Computed values

monoclinic Al4LuS8Sc (C2/m) was studied in r²SCAN, where its ΔEf equals -1.44 eV per atom.